DFT results

compound & symmetry & method & result \\
\hline
Hf$_6$TiIn & P4/mmm & r2SCAN & unscreened free-electron (Drude) plasma energy 2.70 eV; smallest principal value of unscreened ħω_p 2.41 eV; lowest volume plasmon energy E$_p$ 17.20 eV; plasmonic quality factor −ε$_1$/ε$_2$ at 633 nm 0.22; solar energy absorption of an opaque layer 39 %; light transmittance τ$_v$ of a 10 nm layer 22 % \\
In3Ga & P4/mmm & r2SCAN & average volume of indium atoms by Bader partitioning 25.2 Å3; average volume of gallium atoms by Bader partitioning 21.4 Å3 \\